Calculated properties

Within G0W0 from r2SCAN, Cs$_{2}$ZrB$_{2}$O$_{6}$ in R$\bar{3}$m is found to have a theoretical E$_{g}$^QP (G₀W₀) of 6.23 eV.
In the lab, Y2O3 (Ia-3) shows an electron affinity of 1.84 eV. A (20$\bar{1}$)-oriented surface of monoclinic yttria was studied in band alignment in G0W0 (on r2SCAN's bands), where its ionisation energy of the most stable surface (G₀W₀) equals 7.79 eV and its depth of the G0W0 quasiparticle conduction band edge below the vacuum level equals 1.52 eV.
Al7TiW12O48 in P1 was studied in r²SCAN, where its theoretical bandgap energy equals 0.68 eV.
Within r2SCAN+rVV10, the (510) surface of In2S5 in C2/m (remark: perhaps lowered by a distortion) is found to have a γ$_{surf}$ of 0.26 J m⁻².
Nb3Se2 in I4/mmm was studied in r2SCAN+rVV10, where its energy per unit area required to peel a layer from the bulk equals 29.5 meV/Å² and its E$_{exf}$ (no vdW term) equals 6.6 meV/Å².
Within HSEsol, Sn$_{16}$Zn$_{15}$NiSb$_{32}$ in P$\bar{4}$ (NSP calculation) is found to have a crystallographic density D$_{x}$ of 5.80 g/cm³.
GaPd$_{2}$Ba in Pmmn was studied in r²SCAN, where its theoretical bandgap energy equals 0.00 eV.
The (120) surface of Ca3CuAg in Pmc21 was studied in r2SCAN+rVV10, where its electron work function equals 3.09 eV.
Tl2Zr3Se6 in C2/m was studied in r²SCAN, where its atomic volume equals 27.5 Å³/atom.
Within r²SCAN, RuZr$_{6}$O in P$\bar{1}$ is found to have a shear modulus of 65 GPa and a Young's modulus of 168 GPa.
Within band alignment in G0W0 (on r2SCAN's bands), a (100)-oriented surface of Nd$_{2}$CaTe$_{4}$ in I$\bar{4}$2d (remark: 4f levels left out) is found to have an E$_{vac}$ − E$_{VBM}$ at the G0W0 level of 5.29 eV and a G0W0 electron affinity of the most stable surface of 3.18 eV.
Hf3Te2 in P-3m1 was studied in r2SCAN+rVV10, where its crystallographic density D$_{x}$ equals 10.35 g/cm³, its energy relative to competing phases equals 442 meV atom⁻¹, its cohesive energy of the solid equals 5.28 eV atom⁻¹ and its density of states at the Fermi energy equals 0.89 per eV per atom.
GaZnON in Pmn2$_{1}$ was studied in r2SCAN+rVV10, where its atomic volume equals 11.5 Å³/atom.
In$_{16}$ReTi$_{47}$ in Cm was studied in r²SCAN, where its ΔH$_{f}$ equals -0.19 eV atom⁻¹.
Sc5AsSe5 in C2/m was studied in r²SCAN, where its atomic volume equals 21.9 Å³/atom.
NaZr$_{2}$(PO$_{4}$)$_{3}$ (NZP) in R$\bar{3}$c was studied in r²SCAN, where its net magnetic moment μ equals 0.00 μB/atom.